Calculated properties

| crystal | symmetry | system | method | remark | result |
|---|---|---|---|---|---|
| an extra Mo atom in amorphous As2Se3 | - | charge +1, Fermi level at mid-gap, mean over cells' lowest sites | r²SCAN+rVV10 on r²SCAN geometries | not checked against measurements; a learned potential made the glass; the guest binds to a flaw of the glass in some cells | E_sol vs. bulk Mo -0.20 eV; E_sol (ref. free Mo atom) -6.18 eV |
| HfN | Fm3̄m, cubic | Ar trapped at a vacancy of Hf, Ar surrounded by 6 N and 12 Hf, including the cost of creating the vacancy, relative to gas-phase Ar and pure elemental Hf | r²SCAN+rVV10 on rescaled r²SCAN geometries | not checked against measurements | heat of solution without zero-point correction 7.11 eV; E_sol incl. r2SCAN ZPE 7.17 eV |